First-principles data

Task: estimate the SevenNet-0 (machine-learned potential) result for fcc Cu (+3.6% shear strain between [001] and [110]).
Answer: energy difference ΔE with respect to the unstrained lattice 2.423 meV atom⁻¹ and shear stress 1.853 GPa

Q: What does rev-vdW-DF2 give for S5 Se1 W2 Zr1 (Cm, no. 8) (+2.25% biaxial strain in the (001) plane) (remark: doubtful)?
A: The energy difference ΔE with respect to the unstrained lattice is 7.188 meV atom⁻¹.

Task: estimate the SOGGA result for Bi2 Cs1 F7 (Cmmm, no. 65) (-0.75% uniaxial strain along [001]).
Answer: energy difference ΔE with respect to the unstrained lattice 0.620 meV atom⁻¹ and tension-positive uniaxial stress -0.949 GPa

Task: estimate the GFN1-xTB (tight binding) result for Al3 Ga1 In1 P5 (Imm2, no. 44) (+0.5% biaxial strain in the (001) plane).
Answer: energy difference ΔE with respect to the unstrained lattice 0.335 meV atom⁻¹ and mean in-plane stress σ_∥ (positive = tensile) 0.472 GPa